Q: What does transition-state theory on optB88-vdW//r2SCAN+rVV10 (no better than guessing on published processes) give for the initial uptake of (2,4-dimethylpentadienyl)(ethylcyclopentadienyl)ruthenium after the inhibitor 3-hexyne (100 Pa; a layer with a one-molecule gap in each cell wherever it stays) on bare Ru(0001) vs. a-SiO$_2$ (4.1 OH/nm²) (precursor supplied at 10 Pa) (remark: r2SCAN+rVV10 missed its lab check on sticking probabilities; first steps on ideal surfaces, not a film's selectivity; one patch of a glass that a learned potential made; the slab has a lower form; this approach missed its lab check on selectivity; uptake on Ru(0001) is rough; uptake on SiO2 is rough)?
A: The log10 of the uptake rate on Ru(0001) over that on SiO2 (250 °C) is -7.2 and the log10 of the uptake rate on Ru(0001) over that on SiO2 (350 °C) is -7.0.